Calculated properties

[HSE06+D3(BJ)] C22H10Cl4N2 (#2): conduction-band effective mass = 2.35 m_e
[HSE] CsRbO2 (C2/c): cell volume per atom = 24.6 Å^3/atom
[MS2] Au2In2Sb (#164) (remark: doubtful: it includes the strain energy of another functional's geometry): formation energy = -0.11 eV/atom
[rev-vdW-DF2] HfPt3S4Se4 (#156), external pressure of 1 GPa: electronic density of states near the Fermi level (within about 0.4 eV) = 0.222 states/eV per atom
[SevenNet-l3i5 (machine-learned potential)] InAl3As3Sb (#38) (remark: without LO-TO splitting): highest phonon wavenumber at q = 0 (without LO–TO splitting) = 336 cm^-1
[r²SCAN] Au7Al (#139): electronic density of states near the Fermi level (within about 0.2 eV) = 0.268 states/eV per atom
[rVV10] C4H9PO4Se (#7): reciprocal of the direction-averaged inverse hole effective mass = 1.438 m_e
[PET-MAD-S 1.6 (machine-learned potential)] Pt3Ag5 (#65), +4.5% [100]/[010] shear strain: E(ε) − E(0) = 6.054 meV/atom, shear stress = 2.694 GPa